formula	functional	remark	result
an adatom of Co on free-standing monolayer h-BN	rev-vdW-DF2	not checked against measurements	E$_{form}$ of the neutral defect relative to bulk hcp Co 4.60 eV
Y adatom on a freestanding 2H-MoS$_2$ monolayer	DFT-HSE06	the same atoms are lower as another defect; not checked against measurements	E$_{form}$ of the neutral defect relative to bulk hcp Y 1.90 eV
(N$_2$)_S in free-standing monolayer 2H-WS$_2$	DFT-HSE06	the same atoms are lower as another defect; a lower bound, as the guest's own compounds aren't counted; not checked against measurements	energy of formation when neutral, tungsten-rich, taking nitrogen from N$_2$ gas 2.50 eV; energy of formation when neutral, sulfur-rich, taking nitrogen from N$_2$ gas 3.87 eV
Co on Pd's site in free-standing monolayer PdSe2 (pentagonal)	DFT-HSE06	a hybrid suits the metal reservoir poorly; a lower bound, as the guest's own compounds aren't counted; not checked against measurements	formation energy E$_f$ of the neutral defect in the Se-rich limit, relative to hcp Co -0.79 eV; formation energy E$_f$ of the neutral defect in the Pd-rich limit, relative to hcp Co 0.51 eV